DFT results

| compound | case | method | remark | relative energy with respect to the ferroelectric Pca2_1 film [meV per formula unit] |
|---|---|---|---|---|
| tetragonal (P42/nmc) Hf0.5Zr0.5O2 with Ge on 6.25% of the cation sites | clamped to the polar phase's (001) plane at -1% biaxial strain, in its own lowest orientation, one quasi-random Hf15Zr15Ge2O64 cell | r²SCAN | the same calculation in r2SCAN+rVV10 missed its lab check; the tetragonal cell has distorted in this method | 7.2 |
| HfO<sub>2</sub>:Ba (Pca2₁, 3.12% cation-site substitution, 1.56% of O sites vacant for charge balance) | film constrained in plane to the (111) net of the polar phase, biaxially strained by 0%, own lowest-energy orientation, alloy modeled by one Hf<sub>31</sub>BaO<sub>63</sub> SQS | r2SCAN+rVV10 | not checked against measurements | 0.0 |
| titanium-doped Hf<sub>0.5</sub>Zr<sub>0.5</sub>O<sub>2</sub>, monoclinic P21/c polymorph, 6.25% cation-site doping | film constrained in plane to the (001) net of the polar phase, biaxially strained by -1%, own lowest-energy orientation, alloy modeled by one Hf<sub>15</sub>Zr<sub>15</sub>Ti<sub>2</sub>O<sub>64</sub> SQS | PBEsol | not checked against measurements | -51.9 |
| Mg-substituted Pbca Hf<sub>0.5</sub>Zr<sub>0.5</sub>O<sub>2</sub> (antipolar orthorhombic), Mg/(all cations) = 3.12%, compensating O vacancy site fraction = 1.56% | film constrained in plane to the (111) net of the polar phase, biaxially strained by 0%, own lowest-energy orientation, alloy modeled by one Zr<sub>16</sub>Hf<sub>15</sub>MgO<sub>63</sub> SQS | LDA | not checked against measurements | -11.6 |
| Mg-substituted Pbca ZrO<sub>2</sub> (antipolar orthorhombic), Mg/(all cations) = 3.12%, compensating O vacancy site fraction = 1.56% | film constrained in plane to the (111) net of the polar phase, biaxially strained by +1%, own lowest-energy orientation, alloy modeled by one Zr<sub>31</sub>MgO<sub>63</sub> SQS | LDA | not checked against measurements | -4.4 |
| P42/nmc tetragonal ZrO<sub>2</sub>, Ca on 3.12% of cation sites, compensating O vacancies on 1.56% of O sites | film constrained in plane to the (001) net of the polar phase, biaxially strained by 0%, own lowest-energy orientation, alloy modeled by one Zr<sub>31</sub>CaO<sub>63</sub> SQS | HSE06 on r2SCAN+rVV10 geometries | the same calculation in r2SCAN+rVV10 missed its lab check | 26.7 |
| orthorhombic Pbcn HfO<sub>2</sub> | film constrained in plane to the (101) net of the polar phase, biaxially strained by +2%, in its own energetically favored orientation | LDA | not checked against measurements | 104.2 |
| Ge-doped tetragonal ZrO<sub>2</sub> (P42/nmc) with 6.25% of the cation sites substituted | film constrained in plane to the (111) net of the polar phase, biaxially strained by 0%, own lowest-energy orientation, alloy modeled by one Zr<sub>30</sub>Ge<sub>2</sub>O<sub>64</sub> SQS | r2SCAN+rVV10 | this method missed its lab check | -17.0 |
| ZrO<sub>2</sub>:Sc (Pca2₁, 6.25% cation-site substitution, 1.56% of O sites vacant for charge balance) | film constrained in plane to the (111) net of the polar phase, biaxially strained by -3%, own lowest-energy orientation, alloy modeled by one Zr<sub>30</sub>Sc<sub>2</sub>O<sub>63</sub> SQS | PBEsol | not checked against measurements | -1.4 |
| HfO<sub>2</sub>:Ca (Pca2₁, 3.12% cation-site substitution, 1.56% of O sites vacant for charge balance) | film constrained in plane to the (111) net of the polar phase, biaxially strained by +3%, own lowest-energy orientation, alloy modeled by one Hf<sub>31</sub>CaO<sub>63</sub> SQS | LDA | not checked against measurements | 0.0 |
| Ga-doped monoclinic Hf<sub>0.5</sub>Zr<sub>0.5</sub>O<sub>2</sub> (P21/c) with Ga on 6.25% of cation sites and charge-compensating vacancies on 1.56% of O sites | film constrained in plane to the (001) net of the polar phase, biaxially strained by 0%, own lowest-energy orientation, alloy modeled by one Hf<sub>15</sub>Zr<sub>15</sub>Ga<sub>2</sub>O<sub>63</sub> SQS | PBEsol | not checked against measurements | -41.8 |
| HfO<sub>2</sub> + 6.25 at.% Ti (cation basis), orthorhombic Pbca, antipolar | film constrained in plane to the (111) net of the polar phase, biaxially strained by +3%, own lowest-energy orientation, alloy modeled by one Hf<sub>30</sub>Ti<sub>2</sub>O<sub>64</sub> SQS | LDA | not checked against measurements | 7.2 |
| defective monoclinic HfO<sub>2</sub> (P21/c) containing non-charge-compensated O vacancies, 3.12% of O sites | Hf<sub>32</sub>O<sub>62</sub> supercell in its lowest-energy orientation, clamped to the -2% biaxially strained (111) plane of the polar phase | r²SCAN | not checked against measurements; the monoclinic phase is strongly distorted | -3.4 |
| P42/nmc tetragonal Hf<sub>0.5</sub>Zr<sub>0.5</sub>O<sub>2</sub>, Ca on 3.12% of cation sites, compensating O vacancies on 1.56% of O sites | film constrained in plane to the (111) net of the polar phase, biaxially strained by +2%, own lowest-energy orientation, alloy modeled by one Zr<sub>16</sub>Hf<sub>15</sub>CaO<sub>63</sub> SQS | HSE06 on r2SCAN+rVV10 geometries | the same calculation in r2SCAN+rVV10 missed its lab check; the tetragonal cell is distorted, and is tetragonal only on average | 16.3 |
| orthorhombic antipolar polymorph of Hf<sub>0.5</sub>Zr<sub>0.5</sub>O<sub>2</sub> with Pbca symmetry | film constrained in plane to the (111) net of the polar phase, biaxially strained by -1%, own lowest-energy orientation, alloy modeled by one Hf<sub>16</sub>Zr<sub>16</sub>O<sub>64</sub> SQS | r²SCAN | not checked against measurements | -16.3 |
| Mg-doped monoclinic HfO<sub>2</sub> (P21/c) with Mg on 3.12% of cation sites and charge-compensating vacancies on 1.56% of O sites | film constrained in plane to the (111) net of the polar phase, biaxially strained by +3%, own lowest-energy orientation, alloy modeled by one Hf<sub>31</sub>MgO<sub>63</sub> SQS | r²SCAN | not checked against measurements | -54.5 |